compound	symmetry	case	method	remark	result	experiment
GaVO4	P2/c	-	r2SCAN meta-GGA	-	bulk modulus 14 GPa	-
LiCu2O3	Immm	-	r2SCAN+U+rVV10	-	formation energy per atom -1.08 eV atom⁻¹	-
YMgO2F	R3m	-	r2SCAN meta-GGA	-	bulk modulus 136 GPa	-
Al32O47	P1	-	r2SCAN meta-GGA	-	formation energy per atom -3.25 eV atom⁻¹	-
B4 MgS	-	-	G₀W₀@r2SCAN	-	computed direct QP gap (G₀W₀+SOC) 5.60 eV; computed Eg,dir − Eg (G0W0+SOC) 0.00 eV	-
LiMg2SbP	Immm	-	r2SCAN, from the optical spectrum	-	Drude plasma energy ħω_p 3.73 eV	-
KCdWTe2Cl3	R3	-	r2SCAN+rVV10	-	computed band-gap energy 1.22 eV	-
ZnSnN2	P3m1	-	HSE06 hybrid DFT	-	volume per atom 12.1 Å³ per atom	-
ZnWN2	P-6m2	no spin	HSE06 hybrid DFT	-	density ρ 10.87 g cm⁻³	-
Ba2Bi6O8Se3	P-4m2	-	BEEF-vdW	-	density ρ 7.24 g cm⁻³	-
MoI3	Pmmn	-	r2SCAN+rVV10 with independent particles and HSE06's gap, at long wavelengths	-	independent-particle birefringence Δn in the long-wavelength limit 0.275; long-wavelength refractive index (IPA) 2.45	-
BaLa2ZnTe4S	I4/mcm	-	r2SCAN meta-GGA	-	volume per atom 31.7 Å³ per atom	-
Nb9O8N	P4/mmm	spin-orbit: if heavy	r2SCAN meta-GGA	-	r2SCAN electron-phonon resistivity at 300 K in the lowest-resistivity direction, including any SOC correction 23.25 uOhm cm; maximum-to-minimum directional resistivity ratio from r2SCAN with any spin-orbit coupling correction 1.12; Ziman resistivity ρe-ph at T = 77 K (r²SCAN plus SOC correction, if any) 2.58 uOhm cm; temperature coefficient of the phonon-limited resistivity at 300 K (r2SCAN, with any spin-orbit correction) 0.395 % per K; Drude transport lifetime τtr at T = 300 K 9.7 fs; ħω_p (r²SCAN) 4.59 eV	-
Gd2MgSiO6	P21/c	-	r2SCAN meta-GGA	-	formation energy per atom -3.40 eV atom⁻¹	-
AgGa2Si2As5	C2	-	r2SCAN meta-GGA	-	magnetization M 0.00 Bohr magnetons per atom	-
NiCmO3	Pnma	-	r2SCAN meta-GGA	the magnetic order is undecided	maximum on-site magnetic moment 6.36 μ_B; Js 1.69 T; magnitude of the spin polarisation P at the Fermi energy 100 %; energy advantage of parallel spin alignment over the best alternative arrangement 0.0 meV per magnetic atom	-
K3TaSeS3	R3m	-	r2SCAN+rVV10	-	computed min. direct gap 2.79 eV	-
zinc-blende GaAs	-	carriers: electrons, level: amset-hse06, length: 16, thickness: 5, oxide: 1, gates: 2, supply: 0.7, off: -8	HSE06 hybrid DFT	-	n-FET subthreshold swing 67 mV per decade; NMOS DIBL 45 mV/V; channel electron mobility in the transport direction 5850 cm²/(V s); 1/τ_POP of channel electrons 3.7 per ps	-
TiGeSi	C2/c	-	r2SCAN meta-GGA	-	r2SCAN resistivity of a square wire of width 8 nm at 300 K, including any spin-orbit correction 25.7 uOhm cm; τ_Drude (300 K, r2SCAN, SOC-corrected where applicable) 13.8 fs; Ziman resistivity ρe-ph at T = 77 K (r²SCAN plus SOC correction, if any) 1.27 uOhm cm; bare plasma frequency from the r2SCAN functional, after any correction for spin-orbit effects 5.18 eV; temperature coefficient of the phonon-limited resistivity at 300 K (r2SCAN, with any spin-orbit correction) 0.397 % per K; maximum-to-minimum directional resistivity ratio 1.15	-
Ga2AlN3	Imm2	(1 3 2) slab	r2SCAN meta-GGA	-	γ_surf 2.20 J m-2	-
CdSe	Pm-3n	temperature: 300	Boltzmann equation in r2SCAN	-	κl,avg (300 K, phonon BTE, r2SCAN) 1.71 W/m-K; κ_lat along the lowest-conductivity axis (T = 300 K, BTE, r²SCAN) 1.71 W/m-K; κL,max/κL,min at 300 K (r2SCAN, BTE) 1.00; mean relative phonon linewidth at 300 K (r2SCAN) 3.6 %; relative coherence contribution to the lattice thermal conductivity at 300 K (BTE, r2SCAN) 9.93 %	CdSe (P63mc): thermal conductivity = 0.063 W/(cm K), or 6.3 W/(m K) (300 K)
Fe2CoNi	P4/mmm	(101) surface	r2SCAN meta-GGA	-	γ_surf 2.42 J m-2	-
LiAl2AsS2	I-4m2	-	r2SCAN meta-GGA	-	magnetization M 0.00 Bohr magnetons per atom	-
Hf3Zr2C2	P3m1	-	r2SCAN meta-GGA	-	root-mean-square Fermi speed ⟨v_F²⟩^(1/2) 3.23 10⁵ m/s; ħω_p,a 3.30 eV; ħω_p,b 3.30 eV; c-axis plasma energy ħω_p 0.96 eV; ωp,mid/ωp,min 3.5	-